DFT results

Crystal	Symmetry	System	Method	Energy quantum of the softest of the three localised nitrogen vibrations with the host held fixed [meV]	Second-lowest of the three local vibrational mode energies of N (host atoms fixed) [meV]	Highest vibrational mode energy ħω of N (host atoms fixed) [meV]
cubic trimolybdenum silicide	Pm-3n	one N atom captured by the Si monovacancy, N coordinated to 4 Mo, one Mo atom shifted from its own site onto the Si sublattice	DFT-r2SCAN	48	60	83